Within PBE+D3(BJ), an ultrathin sheet of vanadium(III) chloride (No. 148) (thickness 1 layer) is found to have a mean distance to the nearest neighbour of 2.371 Å, a height between the outermost atoms of 2.735 Å and a lattice constant a of 5.940 Å.
Within DFT (PBEsol), the (110) surface plane of C5W6 (No. 12) (13.1 Å thin film) is found to have a mean distance to the nearest neighbour of 2.065 Å, a distance between the film's outermost nuclei of 11.91 Å and a shortest distance between two atoms of 1.957 Å.
The (100) surface plane of ordered InP0.5As0.5 (No. 31) (4.3 Å thin film) was studied in DFT (PBE), where its mean distance to the nearest neighbour equals 2.546 Å, its distance between the film's outermost nuclei equals 2.827 Å and its shortest distance between two atoms equals 2.510 Å.
Within DFT (PBE), the (100) surface of LaSbTe (P4/nmm) (11.1 Å film) is found to have a mean distance to the nearest neighbour of 3.147 Å, a distance between the film's outermost nuclei of 9.109 Å and a shortest distance between two atoms of 3.042 Å.